Calculations on Ag2AuCu5In6Sn2 (space group Fmm2) (under biaxial strain of +2.4% in the (010) plane) with BEEF-vdW yield a density of states within about 0.4 eV of the Fermi energy of 0.320 states/eV per atom.

With DFT (PBEsol), we obtain for CoPd7Pt (space group Imm2) ((001)-layered antiferromagnetic order) a density of states within about 0.4 eV of the Fermi energy of 1.460 states/eV per atom and a largest local spin magnetic moment μ_spin of 2.163 μ_B.

Calculations on AlMn (space group Pm-3m) (↑↑↓↓) with DFT (PBEsol) yield a density of states within about 0.4 eV of the Fermi energy of 1.041 states/eV per atom, a largest local spin magnetic moment μ_spin of 1.777 μ_B and an energy relative to the ferromagnetically initialized state of 87.37 meV per Mn atom. When AlMn (τ, P4/mmm) is measured, the ordered moment is 1.94 μB (for Mn).

With rVV10, we obtain for C10H8Br2F2Sb2Ni (space group P-1) a density of states within about 0.4 eV of the Fermi energy of 0.166 states/eV per atom, a spin polarisation near the Fermi level of -6.98 % and a largest local spin magnetic moment μ_spin of 0.409 μ_B.

With HSE06 hybrid DFT, we obtain for CuNb16Pt (space group Cmmm) (+2.4% equibiaxial strain in (010), other strain components zero) a density of states within about 0.4 eV of the Fermi energy of 0.825 states/eV per atom, an energy relative to the unstrained structure of 23.71 meV/atom and a half-trace of the in-plane stress tensor (compression negative) of 8.532 GPa.

With HSE06 hybrid DFT, we obtain for C6Mo2Si3Zr (space group P3m1) a density of states within about 0.4 eV of the Fermi energy of 0.235 states/eV per atom.

Calculations on Co6P4Zr (space group P-6m2) (under biaxial strain of +2.4% in the (10-10) plane) with DFT (PBEsol) yield a density of states within about 0.4 eV of the Fermi energy of 0.700 states/eV per atom, an energy relative to the unstrained structure of 16.57 meV/atom and a half-trace of the in-plane stress tensor (compression negative) of 9.632 GPa.

Calculations on Co3Ni4RuSi4 (space group P-1) with r2SCAN-L yield a density of states within about 0.4 eV of the Fermi energy of 0.799 states/eV per atom.

Calculations on Co2CuFeGe8La4 (space group Cm) (under biaxial strain of -4.5% in the (001) plane) with r2SCAN+SOC yield a density of states within about 0.4 eV of the Fermi energy of 0.484 states/eV per atom.

With HISS+SOC, we obtain for monoclinic C5Nb6 a density of states within about 0.4 eV of the Fermi energy of 0.281 states/eV per atom.

With r2SCAN meta-GGA, we obtain for Ge3Zr5 (space group P63/mcm) (at p = 3 GPa) a density of states within about 0.4 eV of the Fermi energy of 0.479 states/eV per atom.

Calculations on Ag10AuPt (space group Cm) with DFT-LDA yield a density of states within about 0.4 eV of the Fermi energy of 0.293 states/eV per atom.

With WC, we obtain for Al4Co5NiTi2 (space group I4/mmm) a density of states within about 0.4 eV of the Fermi energy of 0.691 states/eV per atom.

Calculations on Ag2As4Ca3Sn2 (space group P-3m1) (under biaxial strain of -0.5% in the (0001) plane) with HSE06 hybrid DFT yield a density of states within about 0.4 eV of the Fermi energy of 0.090 states/eV per atom.

Calculations on Co4CuSe8 (space group F-43m) (+2.4% uniaxial strain along [001]) with SCAN yield a density of states within about 0.4 eV of the Fermi energy of 0.461 states/eV per atom.

With HSE06 hybrid DFT, we obtain for AgCuGa4Ni6 (space group I4/mmm) (+3% equibiaxial strain in (100), other strain components zero) a density of states within about 0.4 eV of the Fermi energy of 0.342 states/eV per atom, an energy relative to the unstrained structure of 21.92 meV/atom and a half-trace of the in-plane stress tensor (compression negative) of 8.699 GPa.

With HSE06 hybrid DFT, we obtain for AlCo6In5 (space group Cmmm) a density of states within about 0.4 eV of the Fermi energy of 0.261 states/eV per atom, a spin polarisation near the Fermi level of -24.45 % and a largest local spin magnetic moment μ_spin of 1.526 μ_B.

Calculations on Cr3Hf2N6Zr (space group P-62m) (fixed Hf2ZrMo3N6 cell) with DFT (PBEsol) (remark: doubtful: the average over energy may be far from the value at the Fermi level itself, and can even change the other way) yield a density of states within about 0.4 eV of the Fermi energy of 0.688 states/eV per atom.

With HSE06 hybrid DFT, we obtain for ordered YAs0.5Sb0.5 (space group P3m1) a density of states within about 0.4 eV of the Fermi energy of 0.114 states/eV per atom.

With DFT (PBEsol), we obtain for mu-phase Ni6Ta7 a density of states within about 0.4 eV of the Fermi energy of 0.931 states/eV per atom, a shear modulus (VRH average) of 106.7 GPa, a Hill-averaged Young's modulus of 278.1 GPa, a stiffness matrix element C11 of 399.1 GPa, a stiffness matrix element C12 of 156.9 GPa and a stiffness matrix element C13 of 148.1 GPa.

With DFT (PBEsol), we obtain for Ge4Sc3 (space group Cmcm) a density of states within about 0.4 eV of the Fermi energy of 0.364 states/eV per atom.

Calculations on CdScPdNi (space group P-43m) with AM05 yield a density of states within about 0.4 eV of the Fermi energy of 0.574 states/eV per atom.

With r2SCAN meta-GGA, we obtain for Mn5S6 (space group P-31c) (remark: not the ground state) a density of states within about 0.4 eV of the Fermi energy of 0.385 states/eV per atom, a spin polarisation near the Fermi level of 93.91 % and a largest local spin magnetic moment μ_spin of 4.336 μ_B.

Calculations on Ga2Y3Zn (space group I4/mmm) (under biaxial strain of -1.5% in the (001) plane) with vdW-DF-cx yield a density of states within about 0.4 eV of the Fermi energy of 0.602 states/eV per atom.